Simulation summary

compound; symmetry; functional; result
tetragonal YZn3Si; I4mm, tetragonal; DFT-r2SCAN; "intraband plasma frequency 4.22 eV; rms electron group velocity at EF 8.12 ×10⁵ m/s; ρ0 × λ 23.3 ×10⁻¹⁶ Ω m²; lowest Drude plasma frequency 2.94 eV; largest principal value of ωp 4.73 eV; resistivity × MFP along the best axis 19.1 ×10⁻¹⁶ Ω m²"
tetragonal LuRu4B4; I4_1/acd, tetragonal; DFT-r2SCAN; "intraband plasma frequency 2.09 eV; rms electron group velocity at EF 1.54 ×10⁵ m/s; ρ0 × λ 18.5 ×10⁻¹⁶ Ω m²; lowest Drude plasma frequency 1.80 eV; largest principal value of ωp 2.22 eV; resistivity × MFP along the best axis 16.6 ×10⁻¹⁶ Ω m²"
trigonal RhPd7Pt4; P-3m1, trigonal; DFT-r2SCAN; "intraband plasma frequency 6.47 eV; rms electron group velocity at EF 3.89 ×10⁵ m/s; ρ0 × λ 5.86 ×10⁻¹⁶ Ω m²; lowest Drude plasma frequency 5.03 eV; largest principal value of ωp 7.08 eV; resistivity × MFP along the best axis 4.84 ×10⁻¹⁶ Ω m²"
tetragonal HfAgZn; P4/nmm, tetragonal; DFT-r2SCAN; "intraband plasma frequency 4.53 eV; rms electron group velocity at EF 5.63 ×10⁵ m/s; ρ0 × λ 14.0 ×10⁻¹⁶ Ω m²; lowest Drude plasma frequency 4.40 eV; largest principal value of ωp 4.60 eV; resistivity × MFP along the best axis 13.3 ×10⁻¹⁶ Ω m²"
orthorhombic Ag8In4Ga; Pmm2, orthorhombic; DFT-r2SCAN; "intraband plasma frequency 6.18 eV; rms electron group velocity at EF 9.69 ×10⁵ m/s; ρ0 × λ 13.1 ×10⁻¹⁶ Ω m²; lowest Drude plasma frequency 5.03 eV; largest principal value of ωp 6.85 eV; resistivity × MFP along the best axis 11.1 ×10⁻¹⁶ Ω m²"
hexagonal ZrTi5Ga3; P6_3/mcm, hexagonal; DFT-r2SCAN; "intraband plasma frequency 2.47 eV; rms electron group velocity at EF 2.36 ×10⁵ m/s; ρ0 × λ 20.8 ×10⁻¹⁶ Ω m²; lowest Drude plasma frequency 1.60 eV; largest principal value of ωp 3.64 eV; resistivity × MFP along the best axis 10.4 ×10⁻¹⁶ Ω m²"
MgBi2; C2/m; r2SCAN+rVV10; "intraband plasma frequency 6.32 eV; rms electron group velocity at EF 10.8 ×10⁵ m/s; ρ0 × λ 14.4 ×10⁻¹⁶ Ω m²; lowest Drude plasma frequency 4.55 eV; largest principal value of ωp 7.63 eV; resistivity × MFP along the best axis 10.6 ×10⁻¹⁶ Ω m²"
tetragonal YTaPd6; P4/mmm, tetragonal; DFT-r2SCAN; "intraband plasma frequency 2.17 eV; rms electron group velocity at EF 2.93 ×10⁵ m/s; ρ0 × λ 41.6 ×10⁻¹⁶ Ω m²; lowest Drude plasma frequency 1.97 eV; largest principal value of ωp 2.26 eV; resistivity × MFP along the best axis 35.1 ×10⁻¹⁶ Ω m²"
cubic MnAuSb; F-43m, cubic; DFT-r2SCAN; "intraband plasma frequency 6.16 eV; rms electron group velocity at EF 9.63 ×10⁵ m/s; ρ0 × λ 13.3 ×10⁻¹⁶ Ω m²; charge-current spin polarization Pj 45 %"
orthorhombic LaRh2Al5; Immm, orthorhombic; DFT-r2SCAN; "intraband plasma frequency 4.83 eV; rms electron group velocity at EF 6.29 ×10⁵ m/s; ρ0 × λ 14.0 ×10⁻¹⁶ Ω m²; lowest Drude plasma frequency 3.65 eV; largest principal value of ωp 5.45 eV; resistivity × MFP along the best axis 10.9 ×10⁻¹⁶ Ω m²"
rhombohedral Rb6PaO6; R-3, rhombohedral; DFT-r2SCAN; "intraband plasma frequency 0.60 eV; rms electron group velocity at EF 0.60 ×10⁵ m/s; ρ0 × λ 90.4 ×10⁻¹⁶ Ω m²; lowest Drude plasma frequency 0.56 eV; largest principal value of ωp 0.66 eV; resistivity × MFP along the best axis 76.1 ×10⁻¹⁶ Ω m²"
Cr4GaC2S; P-6m2; DFT-r2SCAN; "intraband plasma frequency 1.74 eV; rms electron group velocity at EF 2.39 ×10⁵ m/s; ρ0 × λ 52.7 ×10⁻¹⁶ Ω m²; lowest Drude plasma frequency 0.36 eV; largest principal value of ωp 2.11 eV; resistivity × MFP along the best axis 36.5 ×10⁻¹⁶ Ω m²"
BaRh2GeP; I4mm; DFT-r2SCAN; "intraband plasma frequency 3.59 eV; rms electron group velocity at EF 5.03 ×10⁵ m/s; ρ0 × λ 20.9 ×10⁻¹⁶ Ω m²; lowest Drude plasma frequency 2.60 eV; largest principal value of ωp 4.00 eV; resistivity × MFP along the best axis 17.2 ×10⁻¹⁶ Ω m²"
tetragonal Pd5AlGe; P4/mmm, tetragonal; DFT-r2SCAN; "intraband plasma frequency 5.32 eV; rms electron group velocity at EF 8.03 ×10⁵ m/s; ρ0 × λ 14.6 ×10⁻¹⁶ Ω m²; lowest Drude plasma frequency 5.03 eV; largest principal value of ωp 5.86 eV; resistivity × MFP along the best axis 12.2 ×10⁻¹⁶ Ω m²"
orthorhombic Rh3IrAl4; Pmmm, orthorhombic; DFT-r2SCAN; "intraband plasma frequency 4.59 eV; rms electron group velocity at EF 6.68 ×10⁵ m/s; ρ0 × λ 19.0 ×10⁻¹⁶ Ω m²; lowest Drude plasma frequency 4.44 eV; largest principal value of ωp 4.76 eV; resistivity × MFP along the best axis 17.6 ×10⁻¹⁶ Ω m²"
orthorhombic Sr5In; Cmmm, orthorhombic; DFT-r2SCAN; "intraband plasma frequency 1.75 eV; rms electron group velocity at EF 3.28 ×10⁵ m/s; ρ0 × λ 57.7 ×10⁻¹⁶ Ω m²; lowest Drude plasma frequency 1.59 eV; largest principal value of ωp 1.93 eV; resistivity × MFP along the best axis 44.5 ×10⁻¹⁶ Ω m²"
LiNb4O6; Pmmm; DFT-r2SCAN; "intraband plasma frequency 3.33 eV; rms electron group velocity at EF 4.69 ×10⁵ m/s; ρ0 × λ 21.7 ×10⁻¹⁶ Ω m²; lowest Drude plasma frequency 3.23 eV; largest principal value of ωp 3.43 eV; resistivity × MFP along the best axis 20.6 ×10⁻¹⁶ Ω m²"
monoclinic CoGaSn; C2/m, monoclinic; DFT-r2SCAN; "intraband plasma frequency 3.16 eV; rms electron group velocity at EF 4.30 ×10⁵ m/s; ρ0 × λ 22.3 ×10⁻¹⁶ Ω m²; lowest Drude plasma frequency 2.20 eV; largest principal value of ωp 3.98 eV; resistivity × MFP along the best axis 14.8 ×10⁻¹⁶ Ω m²"
orthorhombic ZnPt2RhO6; Cmmm, orthorhombic; DFT-r2SCAN; "intraband plasma frequency 2.17 eV; rms electron group velocity at EF 2.33 ×10⁵ m/s; ρ0 × λ 35.1 ×10⁻¹⁶ Ω m²; lowest Drude plasma frequency 0.75 eV; largest principal value of ωp 3.52 eV; resistivity × MFP along the best axis 16.8 ×10⁻¹⁶ Ω m²"
SrMnGa2Ge; P4/mmm; DFT-r2SCAN; "intraband plasma frequency 3.04 eV; rms electron group velocity at EF 4.96 ×10⁵ m/s; ρ0 × λ 27.2 ×10⁻¹⁶ Ω m²; lowest Drude plasma frequency 2.74 eV; largest principal value of ωp 3.57 eV; resistivity × MFP along the best axis 20.6 ×10⁻¹⁶ Ω m²"
monoclinic Sr2FeRh2; C2/c, monoclinic; DFT-r2SCAN; "intraband plasma frequency 2.32 eV; rms electron group velocity at EF 3.24 ×10⁵ m/s; ρ0 × λ 31.8 ×10⁻¹⁶ Ω m²; lowest Drude plasma frequency 1.35 eV; largest principal value of ωp 2.73 eV; resistivity × MFP along the best axis 23.7 ×10⁻¹⁶ Ω m²"
orthorhombic Zr5Si2P2; Cmce, orthorhombic; DFT-r2SCAN; "intraband plasma frequency 2.19 eV; rms electron group velocity at EF 3.49 ×10⁵ m/s; ρ0 × λ 37.8 ×10⁻¹⁶ Ω m²; lowest Drude plasma frequency 1.81 eV; largest principal value of ωp 2.49 eV; resistivity × MFP along the best axis 30.9 ×10⁻¹⁶ Ω m²"
monoclinic bismuth manganese trioxide; Cc, monoclinic; r2SCAN+U; "intraband plasma frequency 1.23 eV; rms electron group velocity at EF 3.32 ×10⁵ m/s; ρ0 × λ 116 ×10⁻¹⁶ Ω m²; lowest Drude plasma frequency 1.16 eV; largest principal value of ωp 1.30 eV; resistivity × MFP along the best axis 103 ×10⁻¹⁶ Ω m²"
Sr4N2F5; Immm; DFT-r2SCAN; "intraband plasma frequency 1.12 eV; rms electron group velocity at EF 2.40 ×10⁵ m/s; ρ0 × λ 98.0 ×10⁻¹⁶ Ω m²; lowest Drude plasma frequency 0.12 eV; largest principal value of ωp 1.94 eV; resistivity × MFP along the best axis 33.2 ×10⁻¹⁶ Ω m²"
tetragonal ScRhPtGa; I-4m2, tetragonal; DFT-r2SCAN; "intraband plasma frequency 5.33 eV; rms electron group velocity at EF 8.48 ×10⁵ m/s; ρ0 × λ 14.8 ×10⁻¹⁶ Ω m²; lowest Drude plasma frequency 2.65 eV; largest principal value of ωp 8.44 eV; resistivity × MFP along the best axis 6.02 ×10⁻¹⁶ Ω m²"
monoclinic Sc4Bi2AsSe; P2/m, monoclinic; DFT-r2SCAN; "intraband plasma frequency 3.34 eV; rms electron group velocity at EF 5.33 ×10⁵ m/s; ρ0 × λ 24.2 ×10⁻¹⁶ Ω m²; lowest Drude plasma frequency 2.95 eV; largest principal value of ωp 3.54 eV; resistivity × MFP along the best axis 22.3 ×10⁻¹⁶ Ω m²"
orthorhombic Au3Ge2; Cmcm, orthorhombic; DFT-r2SCAN; "intraband plasma frequency 5.44 eV; rms electron group velocity at EF 7.48 ×10⁵ m/s; ρ0 × λ 13.5 ×10⁻¹⁶ Ω m²; lowest Drude plasma frequency 4.45 eV; largest principal value of ωp 5.92 eV; resistivity × MFP along the best axis 10.9 ×10⁻¹⁶ Ω m²"
Ni8Pt2Ge; C2/m; DFT-r2SCAN; "intraband plasma frequency 4.26 eV; rms electron group velocity at EF 2.89 ×10⁵ m/s; ρ0 × λ 10.7 ×10⁻¹⁶ Ω m²; lowest Drude plasma frequency 3.94 eV; largest principal value of ωp 4.46 eV; resistivity × MFP along the best axis 8.80 ×10⁻¹⁶ Ω m²"
hexagonal niobium monoarsenide; P-6m2, hexagonal; DFT-r2SCAN; "intraband plasma frequency 1.99 eV; rms electron group velocity at EF 3.87 ×10⁵ m/s; ρ0 × λ 53.2 ×10⁻¹⁶ Ω m²; lowest Drude plasma frequency 1.69 eV; largest principal value of ωp 2.48 eV; resistivity × MFP along the best axis 37.1 ×10⁻¹⁶ Ω m²"
tetragonal CoIr2Al3; P4/mmm, tetragonal; DFT-r2SCAN; "intraband plasma frequency 4.10 eV; rms electron group velocity at EF 7.27 ×10⁵ m/s; ρ0 × λ 22.3 ×10⁻¹⁶ Ω m²; lowest Drude plasma frequency 3.16 eV; largest principal value of ωp 4.50 eV; resistivity × MFP along the best axis 18.1 ×10⁻¹⁶ Ω m²"
Pd7GaTe2; I4/mmm; DFT-r2SCAN; "intraband plasma frequency 3.18 eV; rms electron group velocity at EF 3.84 ×10⁵ m/s; ρ0 × λ 22.8 ×10⁻¹⁶ Ω m²; lowest Drude plasma frequency 2.89 eV; largest principal value of ωp 3.32 eV; resistivity × MFP along the best axis 19.1 ×10⁻¹⁶ Ω m²"
Zn4Ga4Sn; C2/m; DFT-r2SCAN; "intraband plasma frequency 8.27 eV; rms electron group velocity at EF 12.2 ×10⁵ m/s; ρ0 × λ 9.46 ×10⁻¹⁶ Ω m²; lowest Drude plasma frequency 7.08 eV; largest principal value of ωp 9.34 eV; resistivity × MFP along the best axis 7.60 ×10⁻¹⁶ Ω m²"